Q: What does r2SCAN meta-GGA give for the pyrite ferrous disulfide (111) surface (3 S termination above S)?
A: The γ_surf is 1.82 J m⁻².

Task: estimate the r2SCAN meta-GGA result for the anti-NiAs-type niobium(III) nitride (10-11) surface (half a plane of N termination above Nb).
Answer: γ_surf 2.40 J m⁻²